First-principles data

RuTbCaH6 (space group F-43m) by Boltzmann equation in the hybrid HSE06 (remark: without scattering by electrons; metallic, and in good metals electrons carry most of the heat; the lattice part leaves out scattering by electrons, so may be too high) => κph anisotropy ratio (max/min, 300 K, HSE06-BTE) 1.00, min. principal κL (300 K, BTE, HSE06) 5.36 W/mK, orientation-averaged phonon thermal conductivity at 300 K calculated with the HSE06 hybrid functional 5.4 W/mK
FeVP2O8F2 (space group P-1) by Boltzmann equation in the hybrid HSE06 (remark: without scattering by spins) => κph anisotropy ratio (max/min, 300 K, HSE06-BTE) 2.36, min. principal κL (300 K, BTE, HSE06) 2.80 W/mK, orientation-averaged phonon thermal conductivity at 300 K calculated with the HSE06 hybrid functional 4.35 W/mK
CdCrIO6 (space group P312) by Boltzmann equation in the hybrid HSE06 (remark: without scattering by spins) => κph anisotropy ratio (max/min, 300 K, HSE06-BTE) 2.20, min. principal κL (300 K, BTE, HSE06) 4.99 W/mK, orientation-averaged phonon thermal conductivity at 300 K calculated with the HSE06 hybrid functional 8.99 W/mK